Computed values

r2SCAN meta-GGA predicts that Sn substituting for Si (site 2 of 2) in WTiSi2C4 in P3m1 (5.56% Sn) has a lattice constant a of 3.171 Å, a lattice constant c of 10.84 Å, a mean distance from the doped site to its 4 nearest neighbours of 2.142 Å and a change in volume per atom of 1.086 %. r²SCAN+rVV10 gives Al substituting for S in beta-GaS in P63/mmc (1 in 16) a lattice constant a of 3.613 Å, a lattice constant c of 14.96 Å, a mean distance from the doped site to its 3 nearest neighbours of 2.485 Å and a change in volume per atom of -1.825 %. rVV10 gives Ag2RuBr6 in R-3 a lattice constant a of 6.968 Å, a lattice constant c of 17.11 Å, a density of 5.512 g/cm³, a mean distance to the nearest neighbour of 2.606 Å and a mean spacing of the layers of 5.704 Å. r²SCAN+rVV10 gives CoSI in #12 a lattice constant a of 12.83 Å, a lattice constant b of 3.496 Å, a lattice constant c of 6.154 Å, a density of 5.535 g/cm³, a mean distance to the nearest neighbour of 2.333 Å and a β of the conventional cell of 108.6 °. r2SCAN meta-GGA gives a substitutional Cl impurity at the S site (Cl_S) (site 2 of 3) in CuLa₃GeS₇ in #173 (sublattice concentration 1/14) a lattice constant a of 10.31 Å, a lattice constant c of 6.044 Å, a mean distance from the doped site to its nearest neighbour of 2.360 Å and a change in volume per atom of 0.876 %. r2SCAN meta-GGA gives CaMg₅Cu₂ intermetallic in #71 a lattice constant a of 4.186 Å, a lattice constant b of 8.164 Å, a lattice constant c of 10.10 Å, a density of 2.779 g/cm³, a mean distance to the nearest neighbour of 2.725 Å and a mean distance from Cu to its 7 nearest neighbours of 2.727 Å. DFT (PBEsol) gives a (110)-cut slab of MgAgBi intermetallic (thickness ≈ 12 Å) a lattice constant a of 4.692 Å, a lattice constant b of 6.636 Å, a mean distance to the nearest neighbour of 2.801 Å and a height between the outermost atoms of 9.816 Å. r2SCAN meta-GGA gives a substitutional Al impurity at the Ge site (Al_Ge) (site 9 of 11) in SnGe₁₁ (tin germanide) in #1 (sublattice concentration 1/33) a lattice constant a of 4.061 Å, a lattice constant b of 8.145 Å, a lattice constant c of 9.118 Å, a mean distance from the doped site to its 4 nearest neighbours of 2.482 Å and a change in volume per atom of 0.124 %. r2SCAN meta-GGA gives SrAu2P in I-4m2 a lattice constant a of 4.378 Å and a lattice constant c of 9.618 Å. r²SCAN+rVV10 predicts that a substitutional Cl atom (Cl_C) (site 1 of 2) in graphite (carbon) in #194 (sublattice concentration 1/48) (remark: doubtful: the cell's symmetry or starting geometry may have kept it from a lower structure) has a lattice constant a of 2.479 Å, a lattice constant c of 6.616 Å, a mean distance from the doped site to its 3 nearest neighbours of 1.698 Å and a change in volume per atom of 1.755 %. r2SCAN meta-GGA gives Au substituting for Mo in TaMoN in P4/nmm (1 in 8) a lattice constant a of 3.049 Å, a lattice constant c of 8.039 Å, a mean distance from the doped site to its nearest neighbour of 2.535 Å and a change in volume per atom of 0.996 %. DFT (PBEsol) predicts that Fe6Co in R-3 has a lattice constant a of 10.46 Å, a lattice constant c of 2.422 Å, a density of 8.553 g/cm³, a mean distance to the nearest neighbour of 2.418 Å and a shortest distance between two atoms of 2.418 Å. DFT (PBEsol) predicts that O substituting for Br in hexagonal LaBr3 in P63/m (5.56% O) has a lattice constant a of 8.063 Å, a lattice constant c of 4.320 Å, a mean distance from the doped site to its 11 nearest neighbours of 3.368 Å and a change in volume per atom of 0.840 %. DFT (PBEsol) gives a substitutional As impurity at the N site (As_N) in FeCo₂PdN (iron cobalt palladium nitride) in #10 (sublattice concentration 1/6) a lattice constant a of 3.785 Å, a lattice constant b of 3.802 Å, a lattice constant c of 3.861 Å, a mean distance from the doped site to its 6 nearest neighbours of 2.258 Å and a change in volume per atom of 4.573 %. r2SCAN meta-GGA gives a substitutional Nb impurity at the Ta site (Nb_Ta) in ScSiGeTaO₈ in #119 (sublattice concentration 1/4) a lattice constant a of 6.556 Å, a lattice constant c of 6.055 Å, a mean distance from the doped site to its 8 nearest neighbours of 2.129 Å and a change in volume per atom of 0.014 %. r2SCAN meta-GGA predicts that Li substituting for Al in Nb2AlC MAX phase in P63/mmc (1 in 8) has a lattice constant a of 3.107 Å, a lattice constant c of 13.99 Å, a mean distance from the doped site to its 12 nearest neighbours of 3.002 Å and a change in volume per atom of 0.465 %. r2SCAN meta-GGA predicts that ZrHf₃C₂Te₂ in #156 has a lattice constant a of 3.528 Å and a lattice constant c of 13.12 Å. r2SCAN meta-GGA predicts that Ag₂Zn₈Ga intermetallic in #12 has a lattice constant a of 13.72 Å, a lattice constant b of 3.796 Å, a lattice constant c of 6.532 Å, a density of 8.049 g/cm³, a mean distance to the nearest neighbour of 2.617 Å and a β of the conventional cell of 101.2 °. r2SCAN meta-GGA predicts that a substitutional In impurity at the Si site (In_Si) in ScPd₅Si (scandium palladium silicide) in #123 (sublattice concentration 1/4) has a lattice constant a of 3.995 Å, a lattice constant c of 6.976 Å, a mean distance from the doped site to its 8 nearest neighbours of 2.589 Å and a change in volume per atom of 2.904 %. r2SCAN meta-GGA predicts that Zr₂CoGe₂ (zirconium cobalt germanide) in #12 has a lattice constant a of 9.879 Å, a lattice constant b of 3.959 Å, a lattice constant c of 9.659 Å, a density of 7.656 g/cm³, a mean distance to the nearest neighbour of 2.501 Å and a β of the conventional cell of 117.4 °. r2SCAN meta-GGA predicts that Ba₂PdAg₃Ga₄ intermetallic in #115 (remark: doubtful: the k-mesh, or the interpolation on it, may be too coarse) has a lattice constant a of 4.574 Å and a lattice constant c of 11.01 Å. r2SCAN meta-GGA predicts that Sb substituting for Sn (site 2 of 3) in Sn3Ge3Se5Te in P3m1 (1 in 9) has a lattice constant a of 4.066 Å, a lattice constant c of 22.28 Å, a mean distance from the doped site to its 6 nearest neighbours of 3.097 Å and a change in volume per atom of -0.542 %. r2SCAN meta-GGA gives Zn₄Cd₄S₇Te in #6 a lattice constant a of 9.663 Å, a lattice constant b of 4.010 Å and a lattice constant c of 9.665 Å. r2SCAN meta-GGA gives a substitutional Cu impurity at the Ga site (Cu_Ga) in Co₃GaAl₂ intermetallic in #123 (sublattice concentration 1/4) a lattice constant a of 2.826 Å, a lattice constant c of 8.468 Å, a mean distance from the doped site to its 8 nearest neighbours of 2.461 Å and a change in volume per atom of -0.584 %.